Calculated properties

TiN (titanium nitride) in I4/mmm, neutral N interstitial, 32-atom supercell at -1% equibiaxial strain parallel to (001), N-rich growth conditions; PET-OMat-S (machine-learned potential); defect formation energy 4.8 eV
diamond cubic silicon(1 1 1) slab, 15.7 Å slab, dangling bonds saturated with H; DFT-PBEsol; calculated direct gap E_g,dir 1.600 eV [experimental value: bulk Si (diamond, Fd-3m): smallest direct gap = 3.4 eV (approximate)]
Ag4SSe in Amm2, Bi at the S position, sublattice concentration 1/4; DFT-PBE; lattice parameter a 8.020 Å; lattice constant b 4.492 Å; c 8.046 Å; mean dopant–neighbour distance over the 5 closest atoms 2.929 Å; change in cell volume per atom 2.108 %
LaCuSbO in P4/nmm; revPBE; formation energy -1.6 eV per atom
MoSi4C5 in P3m1, N at the C position (site 3 of 5), sublattice concentration 1/20; DFT (r2SCAN); mean density of states in a window of roughly ±0.4 eV centred on E_F 0.229 states/eV per atom
CsPbBrCl2 in Pmn2_1; PET-OMAD-S+D3(BJ) (machine-learned potential); formation energy -1.6 eV per atom
TiNbB2 in Amm2, Ta at the Ti position, sublattice concentration 1/7; r2SCAN+D3(BJ); substitution energy -0.1 eV
Ba2CuO2Cl in R-3m, Pd at the Cu position, sublattice concentration 1/4; DFT-PBE (remark: doubtful: it includes the strain energy of another functional's geometry); substitution energy 0.9 eV
GaAl4P5 in R3m; DFT (LDA); calculated direct gap E_g,dir 1.994 eV
CuPt-ordered In2PAs in R3m, neutral P interstitial, 28-atom cell, μ_i = μ_i(pure element); PET-OMat-S (machine-learned potential); defect formation energy 2.3 eV
Ta2O5 (tantalum pentoxide) in Cmmm, (0 1 0) facet, 19.5 Å thick film; DFT-PBE; ionization potential 5.3 eV
WMo6 in R-3; EAM (force field); cell volume per atom 16 Å^3/atom